When Ca(Al) in Al2MgO4 spinel [Fd-3m] is calculated with r2SCAN with HSE06 band edges + a polaron self-interaction correction (remark: this method missed its lab check on levels), the zero-phonon transition energy for electron capture by the q = 0 defect is 5.50 eV, the relaxation energy for electron capture in charge state 0 is 1.13 eV, the mean phonon energy ħω for electron capture at q = 0 is 76 meV, the lower-bound Huang-Rhys factor for capture of an electron by the defect with charge 0 is 14.9, the classical activation energy for non-radiative electron capture by a centre of charge 0 is 4.22 eV and the photoluminescence linewidth at room temperature for recombination of a conduction-band electron with the defect in charge state 0 is 0.73 eV.
We ran PBE0-D3(BJ)/SMD//B3LYP-D4 with no outer waters on C2O4²⁻ coordination to aqueous [Cr(C2O4)(H2O)4]⁺ forming [Cr(C2O4)2(H2O)2]⁻ with loss of 2 H2O (ligand, in any protonation state: oxalate) (remark: the same calculation in ωB97M-V/SMD missed its lab check; the method's mean absolute error on like measurements is 10.0 log units; a structure keeps a stray imaginary mode) and found that its log₁₀ K_bind (25 °C) is 20.6.
We ran rev-vdW-DF2 on an ordered monolayer of the amine C6H7N (R-NH2 → RNH2*, R = phenyl) on clean nickel (111) surface (surface density 4.81 molecules per nm², 2 in each cell) (remark: not checked against measurements; uncertain by about 0.2 μB) and found that its change in slab spin moment due to the molecular overlayer (ferromagnetic state) is -0.3 μB per molecule.
We ran HISS on interstitial O near the a-Al2O3/a-In3GaZn2O8 interface (d = 6.2 Å from interface 2 (a-In3GaZn2O8 side), In_1O_2 neighbour shell at q = +2, In_2Zn_1 at q = -2) (remark: one site in one model; shallow levels aren't counted; the defect moves or rebonds away from this site; its depth differs with its charge) and found that its most stable defect charge state with the Fermi energy at the amorphous In3GaZn2O8 valence-band edge is 2 e and its q at EF = E_CBM of amorphous In3GaZn2O8 is -2 e.
When an O atom (bonded to 2 In and 1 Ga; 2.88 Å from the defect) at an O vacancy holding one H (charge +1; as H on metal; the missing O was bonded to 2 In and 1 Ga; nearest metals Ga at 1.8 Å, In at 2.2 Å, In at 2.3 Å, In at 3.6 Å and Ga at 3.7 Å) in amorphous In-Ga-Zn oxide (In:Ga:Zn = 3:2:1) is calculated with r2SCAN (remark: such values missed their lab check; a learned potential made the glass), the ¹⁷O C_Q is 5.40 MHz and the quadrupole asymmetry parameter η is 0.70.
When a Zn atom (bonded to 4 O; 2.27 Å from the defect) at an O vacancy (charge +2; the missing O was bonded to 5 Zn; nearest metals Zn at 2.3 Å, Zn at 2.3 Å, Zn at 2.4 Å, Zn at 2.6 Å and Zn at 2.7 Å) in amorphous Ga-Zn oxide (Ga:Zn = 1:5) is calculated with r2SCAN (remark: not checked against measurements; a learned potential made the glass; includes a lasting rearrangement of the glass; without the cell's charged background, about 0.2 eV higher per unit of positive charge; with the core hole its sign may differ), the Zn 1s binding energy shift without final-state effects, relative to the Zn average in the defect-free film is 0.40 eV and the initial-state Zn 1s core-level shift (CLS) from the same atom's binding energy in the pristine structure is 0.00 eV.
We ran HSE06 on r2SCAN geometries on an O atom (bonded to 1 In and 2 Ga; 2.87 Å from the defect) at interstitial H (charge -1; as H on metal; nearest metals Ga at 1.5 Å, In at 2.7 Å, Ga at 2.8 Å, Ga at 3.5 Å and Ga at 3.6 Å) in amorphous InGaO_x (In/Ga = 1/2) (remark: such values missed their lab check; a learned potential made the glass; usually not the lowest form at this charge; includes a lasting rearrangement of the glass) and found that its ¹⁷O C_Q is 4.78 MHz.
We ran PBEsol ΔSCF on HSE06 geometries on a C atom (bonded to 3 Si at 1.79 to 1.80 Å; 2.1 Å from the defect's centre; 3.6 Å into the 4H-SiC from the interface) at a Si vacancy (charge -2; spin moment 2 μB; 5.3 Å into the 4H-SiC from the interface) in a stack of SiO2/4H-SiC(11-20) (remark: atoms' shifts narrowly missed their lab check; one small model of the interface; the mean of any spin-split line) and found that its XPS binding-energy shift of C 1s from the same atom's defect-free value is -2.48 eV.
We ran ωB97M-V/SMD//B3LYP-D4 on the intermediate in the aqueous oxidation of the Si-H bond of SiH3-H by ClO⁻ (3 further explicit waters, etchant at 1 mol/L, multistep oxidation; at this point: adduct) and found that its WBI(Si–H_leaving) is 0.90, its IAO-derived charge of the silicon center is 0.63 e, its q_IAO(leaving H) is -0.19 e and its Si-O Wiberg bond order (new bond) is 0.25.
When the reaction Si2H6* + F* → SiH3SiH2* + HF* on Si-terminated IrSi(011) (axes b < a < c) precovered with 5.1 F per nm² (slab cell with a surface area of 1.57 nm²) is calculated with rev-vdW-DF2 (remark: this method missed its lab check on clean surfaces' barriers; the barrier may be too high, as the path starts above the reactants' lowest state; the saddle has no imaginary mode on a rigid slab; the clean surface's value is doubtful; DFT didn't follow the whole path), the change in transition-state energy from the clean surface, with both energies relative to the gas is 1.61 eV.
When a Ge dangling bond (backed by two Ge and one Si) with added Cl near the interface of SiO2 on relaxed Si0.25Ge0.75(001) (located in Si0.25Ge0.75, interface 2 at a distance of 0.5 Å) is calculated with HSE06 (remark: one site in one model; the site was built around H, so may be tight; a lower structure may be missing; not checked against measurements), the defect passivation energy with a reservoir of Cl2 molecules and a mid-gap Fermi level in Si0.25Ge0.75 (negative for an exothermic reaction) is -1.97 eV and the reaction energy for defect + HCl → passivated defect + 1/2 H2 (negative if exothermic), Fermi level at midgap of Si0.25Ge0.75 is -0.99 eV.
When the ligand transfer O* + PCl3 → O-PCl2* + Cl*, which hands Cl to a top Y atom (originally bonded to 5 O) on bare bixbyite Y2O3(111) (1.94 nm² cell) is calculated with r2SCAN+rVV10 (remark: not checked against measurements), the binding energy of the reactant on the surface before reaction (negative if bound) is -1.04 eV.